{"formula": "Ru2RhAl3", "sg": "P-3m1", "xc": "rVV10", "ΔE_mix vs. Pm-3m RuAl and Pm-3m RhAl [meV per atom]": -28.12}